Simulation summary

Ru(0001), with a quarter layer of O in hcp hollows (2×2), surface Ru atom (bonded to 9 Ru, and to Cl of the adsorbate; 1.2 Å below the adsorbate-free surface's top heavy atom; one of 2 alike) beside intact adsorbed WCl5, coverage 0.99 per nm² by r2SCAN ΔSCF on r2SCAN+rVV10 geometries (remark: its lab check passed, but had no case like this) => EB(Ru 3d5/2) (EF = 0, calibrated to one experimental line) 279.77 eV, Ru 3d5/2 binding energy shift relative to the substrate peak -0.23 eV, ΔBE_initial(Ru 3d5/2) vs. substrate peak -0.31 eV, Ru 3d5/2 final-state shift vs. the substrate line 0.08 eV